With DFT (r2SCAN), we obtain for the (001) surface of Hg2CdZnS4 (I-42m) (ending in half a plane of Hg over 2 S, from the bulk band edges) an ionization potential (IP) of 5.72 eV.

Calculations on the tetragonal RhAsO4(101) surface (I41md, No. 109) (As termination above O, from the bulk band edges) with DFT (r2SCAN) yield an ionization potential (IP) of 5.18 eV.

With r²SCAN+rVV10, we obtain for the (100) surface of SeO2 (P42/mbc) (ending in O over SeO2, from the bulk band edges) an ionization potential (IP) of 8.50 eV.

Calculations on the tetragonal AgCu2PSe4(001) surface (I-42m, No. 121) (half a layer of Cu termination above 2 Se, from the bulk band edges) with hybrid DFT (HSE06) yield an ionization potential (IP) of 5.22 eV.

With r²SCAN+rVV10, we obtain for the (10-10) surface of hexagonal BaO (barium oxide) (P63/mmc, No. 194) (BaO termination above BaO, from the bulk band edges) an ionization potential (IP) of 3.10 eV. As measured, BaO (Fm-3m) has an ionisation energy of 5 eV (photoemission threshold).

With r²SCAN+rVV10, we obtain for the (210) surface of Ga4Sb3As (P-43m) (ending in half a plane of SbAs over Ga, from the bulk band edges) an ionization potential (IP) of 4.72 eV.

Calculations on the trigonal Ge3SiO8(20-21) surface (P3221, No. 154) (O termination above 3 O, from the bulk band edges) with DFT (r2SCAN) yield an ionization potential (IP) of 9.59 eV.

Calculations on the (110) surface of Ti3O3N2 (Cmcm) (ending in 2 N over O, from the bulk band edges) with DFT (r2SCAN) yield an ionization potential (IP) of 6.22 eV.

Calculations on the trigonal MgHg4S5(10-10) surface (P3m1, No. 156) (Mg2Hg3S5 termination above Hg5S5, from the bulk band edges) with r²SCAN+rVV10 yield an ionization potential (IP) of 5.73 eV.

With hybrid DFT (HSE06), we obtain for the monoclinic NiCr2S4(20-1) surface (C2/m, No. 12) (S termination above Cr, from the bulk band edges) an ionization potential (IP) of 6.27 eV.

With r²SCAN+rVV10, we obtain for the (100) surface of RbB5O6(OH)4·2H2O (Aea2) (ending in H over O, O (out of O2H), OH (out of O2H), B, B and O, from the bulk band edges) an ionization potential (IP) of 7.70 eV.

With r²SCAN+rVV10, we obtain for the (0001) surface of Mn2TiS6 (P-3m1) (ending in S over Ti, from the bulk band edges) an ionization potential (IP) of 6.01 eV.

With r²SCAN+U, we obtain for the (100) surface of orthorhombic NaNiF3 (sodium nickel fluoride) (Pnma, No. 62) (2 F termination above Na, from the bulk band edges) an ionization potential (IP) of 7.91 eV.

Calculations on the orthorhombic BaSi2O2N2(010) surface (Pbcn, No. 60) (N termination above Si, from the bulk band edges) with DFT (r2SCAN) yield an ionization potential (IP) of 4.93 eV.

With hybrid DFT (HSE06), we obtain for the (110) surface of monoclinic AgSnO(AsO4) (C2/c, No. 15) (O termination above AgOAs, from the bulk band edges) an ionization potential (IP) of 7.84 eV.

With hybrid DFT (HSE06), we obtain for the trigonal WMo2Se2S4(0001) surface (P3m1, No. 156) (Se termination above Mo, Se, S and W, from the bulk band edges) an ionization potential (IP) of 5.57 eV.

With r²SCAN+rVV10, we obtain for the triclinic C5H16Cl2MgO9P2(1-10) surface (P-1, No. 2) (H (out of H2O3) termination above 2 H (out of H3Cl), H (out of HO), C (out of CHP2O), H (out of H2O), C (out of CH), 2 H (out of H2O2), C (out of CH), H (out of 3 H), CO, 2 H (out of 3 H), H (out of CH), 2 O (out of H2O2), H (out of CH), HO (out of H2O), HP2O (out of CHP2O), HOCl (out of H4OCl), HO3 (out of H2O3) and CCl, from the bulk band edges) an ionization potential (IP) of 6.41 eV.

With r²SCAN+U, we obtain for the tetragonal Ba2NiF6(103) surface (I4/mmm, No. 139) (half a layer of F termination above F and F, from the bulk band edges) an ionization potential (IP) of 7.47 eV.

With DFT (r2SCAN), we obtain for the (001) surface of walstromite (BaCa2Si3O9) (O termination above 2 O, from the bulk band edges) an ionization potential (IP) of 5.86 eV.

Calculations on the (001) surface of triclinic Cu3(AsO4)2 (copper arsenate) (P-1, No. 2) (2 O termination above Cu, from the bulk band edges) with DFT (r2SCAN) yield an ionization potential (IP) of 6.99 eV.

With DFT (r2SCAN), we obtain for the hexagonal YGaO3(11-20) surface (P63cm, No. 185) (O termination above Ga3O5, from the bulk band edges) an ionization potential (IP) of 6.41 eV.

With DFT (r2SCAN), we obtain for the monoclinic Ca2ZrSi4O12(010) surface (P21/m, No. 11) (half a layer of CaZr termination above 2 O, from the bulk band edges) an ionization potential (IP) of 6.14 eV.

With hybrid DFT (HSE06), we obtain for the orthorhombic TiSnO4(110) surface (Cmmm, No. 65) (O termination above Ti, from the bulk band edges) an ionization potential (IP) of 8.73 eV.

Calculations on the (10-110) surface of TlTbSe2 (R-3m) (ending in Se over TlTb, from the bulk band edges) with hybrid DFT (HSE06) (remark: 4f levels left out) yield an ionization potential (IP) of 4.58 eV.